formula; symmetry; functional; remark; energy of mixing from Y3Sc4N7 and Al3Sc4N7 in the C2/m structure [meV/atom]
YAl2Sc4N7; C2/m, No. 12; PBEsol; doubtful: it includes the strain energy of another functional's geometry; 72.04